| formula | symmetry | system | theory | remark | result | lab value |
|---|---|---|---|---|---|---|
| beta-silicon nitride | - | (0001) surface plane, 4.4 Å thin film | PBE+D3(BJ) | doubtful: it includes the strain energy of another functional's geometry | surface formation energy 3.18 J m-2 | Si3N4 (phase not stated): mean surface energy 1.8 J/m² (powder, clean, not oxidised) |
| CoAgAl2 | P4/mmm | - | GGA-PBEsol | - | total magnetic moment per atom 0.13 μ_B/atom | - |
| NiSi2 | Fm-3m | - | RPBE | - | electronic DOS in a window of about ±0.4 eV centered on the Fermi energy 0.296 states/eV per atom | - |
| In2GaAs3 | P3m1 | (11-20) surface plane, 4.2 Å thin film | GGA-PBEsol | - | surface formation energy 0.47 J m-2 | - |
| Ga3TeSe2 | - | two-dimensional crystal | r²SCAN | doubtful: it includes the strain energy of another functional's geometry | alloy formation energy referenced to the corresponding GaSe and GaTe sheets 6.670 meV atom⁻¹ | - |
| Ti2NbVSi8 | C222 | - | GGA-PBEsol | doubtful: it includes the strain energy of another functional's geometry | energy of mixing ΔE_mix (reference states: TiVSi4 and TiNbSi4, both in space group F222) 2.082 meV atom⁻¹ | - |
| AuZr2 | I4/mmm | (001) surface, 5.7 Å film | LDA (VWN) | doubtful: it includes the strain energy of another functional's geometry | surface formation energy 2.45 J m-2 | - |
| ordered In0.8Ga0.2P0.6As0.4 | Cm | neutral P-on-In antisite (site 1 of 4), 30 atoms/cell | PBEsol+D3(BJ) | - | net spin magnetisation per cell 0.000 μ_B; largest local magnetic moment (spin contribution) 0.000 μ_B | - |